Calculated properties

Q: What does r2SCAN give for Nb4VCrC2N4 [Cm] (+3% biaxial strain in the (100) plane, other dimensions held) (remark: without LO-TO splitting)?
A: The highest-frequency Γ mode without LO–TO splitting is 599 cm-1.

Q: What does SevenNet-0 (machine-learned potential) give for Mg2Sn2P3Sb [C2]?
A: The heat of formation is -0.25 eV per atom.

Q: What does r2SCAN give for W2GaC [P63/mmc]?
A: The average DOS within approximately ±0.2 eV of the Fermi level is 0.503 states/eV per atom.

Task: estimate the mBEEF result for NiCoS2 [P-4m2].
Answer: theoretical band-gap energy 0.00 eV

Task: estimate the PET-OMat-S (machine-learned potential) result for Mn4Pd [I4/mmm] (remark: not the ground state).
Answer: min. optical phonon freq. at Γ (imag. as negative) 109.2 cm-1

Task: estimate the HISS result for ZnAl3 [P-6m2].
Answer: min. optical phonon freq. at Γ (imag. as negative) 44.73 cm-1

Q: What does HSE06 give for In3AlAs3Sb [Pmm2] (at 0.5 GPa)?
A: The min. optical phonon freq. at Γ (imag. as negative) is 43.80 cm-1.

Task: estimate the PBEsol result for ScSbF6 [C2/m].
Answer: average nearest-neighbor distance at the 6-coordinate Sc site 2.015 Å